Calculated properties

| Compound | Space group | System | Method | Result |
|---|---|---|---|---|
| LiScS$_2$ | R$\bar{3}$m, no. 166 | at a pressure of 2 GPa | GGA-PBEsol | calculated band gap 1.3 eV |
| ordered Si$_{0.5}$Sn$_{0.5}$ | P6$_3$mc, no. 186 | +2.25% (0001) biaxial strain | r²SCAN | energy relative to the unstrained structure 12.76 meV atom⁻¹; average in-plane stress (tensile positive) 3.217 GPa |
| TiRu$_3$Al$_2$ | P$\bar{3}$m1, no. 164 | - | PW91 | volume 14 Å³ per atom |
| ordered Mg$_{0.5}$Zn$_{0.5}$S$_{0.5}$Se$_{0.5}$ | Pmm2, no. 25 | ε$_{biax}$ = +2.4% in the (010) plane, all other strains zero | GLLB-SC | calculated band gap 3.5 eV |